Calculations on a substitutional Sb impurity at the Bi site in BiSF in #62 (1 of 8 replaced) with HSE06+D3(BJ) yield a computed widest gap in the density of states around E_F of 2.533 eV and a computed energy of the lowest unoccupied state relative to the highest occupied state of 2.533 eV.
With r²SCAN0, we obtain for a neutral La-site vacancy in rhombohedral LaGaO3 in #167 (30-atom host supercell) a computed widest gap in the density of states around E_F of 2.906 eV, a net μ_spin per cell of 3 μ_B and a maximum local spin moment of 0.728 μ_B. As measured, undoped LaGaO3 (orthorhombic perovskite, Pnma) has a band gap of 4.4 eV.
Calculations on AgNO3 in R-3c with DFT-LDA yield a computed widest gap in the density of states around E_F of 1.705 eV and a computed energy of the lowest unoccupied state relative to the highest occupied state of 1.705 eV.
With r²SCAN+rVV10, we obtain for a substitutional C impurity at the Se site in wurtzite ZnSe in #186 (1 of 18 replaced) (remark: doubtful: the moment doesn't fit the electron count, so bands are partly filled on this k-mesh) a computed widest gap in the density of states around E_F of 1.725 eV and a computed energy of the lowest unoccupied state relative to the highest occupied state of 0.000 eV. In the lab, undoped ZnSe (wurtzite, P63mc) shows a band gap of 2.8 eV (300 K, direct).
With evGW0@r²SCAN, we obtain for benitoite-type BaSi4O9 a computed widest gap in the density of states around E_F of 7.189 eV and a computed energy of the lowest unoccupied state relative to the highest occupied state of 7.189 eV.
With optB88-vdW, we obtain for LuAlO3 in #74 a computed widest gap in the density of states around E_F of 4.618 eV and a computed energy of the lowest unoccupied state relative to the highest occupied state of 4.618 eV.
Calculations on a neutral S vacancy in Li3TaSSe3 in R3m (32-atom cell) with WC (remark: doubtful) yield a computed widest gap in the density of states around E_F of 1.450 eV.
With HSE06+D3(BJ), we obtain for a substitutional Nb impurity at the Hf site (site 1 of 2) in HfSnS4 in #156 (1 of 6 replaced) a computed widest gap in the density of states around E_F of 0.746 eV, a computed energy of the lowest unoccupied state relative to the highest occupied state of 0.310 eV, a net μ_spin per cell of 1 μ_B and a maximum local spin moment of 0.681 μ_B.